Simulation summary

r²SCAN gives Rh2CoMgC in P4/mmm, no. 123 a 3d orbital population per Co atom (occupied states) of 7.7, a cobalt 3d band centre (filled states only, Fermi level at zero) of -2.27 eV, a 4d orbital population per Rh atom (occupied states) of 8.2, a rhodium 4d band centre (filled states only, Fermi level at zero) of -2.89 eV, a 2p orbital population per C atom (occupied states) of 3.3 and a carbon 2p band centre (filled states only, Fermi level at zero) of -5.87 eV.
r²SCAN gives Au4La3Si4 in Immm, no. 71 a 5d orbital population per La atom (occupied states) of 2.2, a lanthanum 5d band centre (filled states only, Fermi level at zero) of -2.50 eV, a 4f orbital population per La atom (occupied states) of 0.2, a lanthanum 4f band centre (filled states only, Fermi level at zero) of -2.04 eV, a 5d orbital population per Au atom (occupied states) of 9.5 and a gold 5d band centre (filled states only, Fermi level at zero) of -5.36 eV.